compound; system; theory; remark; result
gaseous MoCl3; 10 Pa in 100 Pa of N2; unimolecular rate theory on ωB97M-V//PBE0-D3(BJ); this method missed its lab check on main-group rates; "log10 of an upper bound on the summed rates of all one-step unimolecular decomposition channels in s⁻¹ at 100 °C -39.2; log10 of an upper bound on the summed rates of all one-step unimolecular decomposition channels in s⁻¹ at 200 °C -28.2; log10 of an upper bound on the summed rates of all one-step unimolecular decomposition channels in s⁻¹ at 300 °C -21.2; log10 of an upper bound on the summed rates of all one-step unimolecular decomposition channels in s⁻¹ at 400 °C -16.3"
gaseous MoO2I2; 10 Pa in 100 Pa of N2; unimolecular rate theory on ωB97M-V//PBE0-D3(BJ); this method missed its lab check on main-group rates; "log10 of an upper bound on the summed rates of all one-step unimolecular decomposition channels in s⁻¹ at 100 °C -19.9; log10 of an upper bound on the summed rates of all one-step unimolecular decomposition channels in s⁻¹ at 200 °C -12.8; log10 of an upper bound on the summed rates of all one-step unimolecular decomposition channels in s⁻¹ at 300 °C -8.4; log10 of an upper bound on the summed rates of all one-step unimolecular decomposition channels in s⁻¹ at 400 °C -5.3; lower-limit temperature for total one-step unimolecular decomposition at 0.01 s⁻¹ 565 °C"